Computed values

Within r²SCAN+rVV10, YAcSb2Te2 [P4mm] is found to have a density of 7.31 g/cm3, a decomposition energy ΔEd (compound minus competing phases) of 42 meV/atom, a cohesion energy of 4.50 eV per atom and a density of states at the Fermi level of 0.23 per eV per atom. Within r²SCAN, Au4CdP12 [P21/c] is found to have an average volume per atom of 19.5 Å³/atom.